Q: What does PBEsol+DMFT give for cobalt(II) telluride (CoTe) in I$\bar{4}$m2?
A: The largest lasting moment of a d shell in the paramagnet is 0.650 μB, the largest instantaneous moment of a d shell is 1.611 μB and the mass enhancement of the quasiparticles is 1.940.

Q: What does PBEsol+DMFT give for BaCoCu$_{2}$ in R$\bar{3}$m?
A: The largest lasting moment of a d shell in the paramagnet is 1.161 μB, the largest instantaneous moment of a d shell is 1.626 μB and the mass enhancement of the quasiparticles is 3.435.